We ran PBEsol+U on Ti3VO8 in C222 (-3% uniaxial strain along [100]) and found that its largest local spin magnetic moment μ_spin is 1.031 Bohr magnetons.